r2SCAN+rVV10 predicts that KCaZnBr5 (space group C2/c) has a calculated band gap of 4.37 eV.